DFT results

crystal & space group & theory & remark & enthalpy of mixing ΔH$_{mix}$ from the Fm$\bar{3}$m end members K$_2$TaNbO$_6$ and Na$_2$TaNbO$_6$ [meV per atom] \\
\hline
K3NaTa2Nb2O12 & P-4m2 & SevenNet-l3i5+D3(BJ) (machine-learned potential) & doubtful: the cell and its end members may not have kept one structure & -0.194 \\
KNaTaNbO$_6$ & F$\bar{4}$3m & MACE-MPA-0+D3(BJ) (machine-learned potential) & doubtful: the cell and its end members may not have kept one structure & 3.647 \\